Meep, on r2SCAN gives orthorhombic Tc$_3$O$_8$ (space group Pmma) (gap: HSE06, wavelength: 365, period: 100, width: 30, height: 150) a wire-grid extinction ratio at 365 nm of 19.5 dB and a wire-grid transmittance at 365 nm of 68 %.

Meep, on r2SCAN with the gap of HSE06 predicts that GaAlSb2 (space group P-4m2) has a wire-grid extinction ratio at 365 nm of 32.3 dB and a wire-grid transmittance at 365 nm of 59 %.

Meep, on r2SCAN gives LiInGe3 (space group I-4) a wire-grid extinction ratio at 365 nm of 46.0 dB and a wire-grid transmittance at 365 nm of 61 %.

Meep, on r2SCAN with the gap of HSE06 gives rhombohedral Ir$_8$Bi$_3$Sb$_5$Se$_5$S$_3$ (space group R3) a wire-grid extinction ratio at 365 nm of 63.1 dB and a wire-grid transmittance at 365 nm of 58 %.

Meep, on r2SCAN with the gap of HSE06 predicts that monoclinic Ir$_2$CoVTaMgSb$_3$ (space group Cm) (gap: HSE06, wavelength: 365, period: 100, width: 27, height: 150) has a wire-grid extinction ratio at 365 nm of 57.6 dB and a wire-grid transmittance at 365 nm of 65 %.

Meep, on r2SCAN gives rutile vanadium dioxide (space group P4$_2$/mnm) a wire-grid extinction ratio at 365 nm of 15.2 dB and a wire-grid transmittance at 365 nm of 74 %.

Meep, on r2SCAN with the gap of HSE06 predicts that orthorhombic SnBi$_2$S$_4$ (space group Pnma) has a wire-grid extinction ratio at 365 nm of 45.7 dB and a wire-grid transmittance at 365 nm of 54 %.

Meep, on r2SCAN with the gap of HSE06 predicts that orthorhombic AlNi$_3$Hf$_3$GeAs (space group C222$_1$) (remark: a lower bound) has a wire-grid extinction ratio at 365 nm of 67.6 dB.

Meep, on r2SCAN+U with the gap of HSE06 gives tetragonal CrMn$_2$O$_6$ (space group P4$_2$/mnm) a wire-grid extinction ratio at 365 nm of 14.0 dB and a wire-grid transmittance at 365 nm of 75 %.

Meep, on r2SCAN predicts that orthorhombic GaMoSi (space group Fdd2) has a wire-grid extinction ratio at 365 nm of 34.5 dB and a wire-grid transmittance at 365 nm of 62 %.

Meep, on r2SCAN gives tetragonal Re$_3$Mo$_4$W$_5$C$_{12}$ (space group P4/mmm) a wire-grid extinction ratio at 365 nm of 41.6 dB and a wire-grid transmittance at 365 nm of 62 %.

Meep, on r2SCAN predicts that tetragonal GaIn$_4$Ru$_{20}$Sc$_{15}$ (space group I4/m) (gap: HSE06, wavelength: 365, period: 100, width: 30, height: 150) has a wire-grid extinction ratio at 365 nm of 43.4 dB and a wire-grid transmittance at 365 nm of 62 %.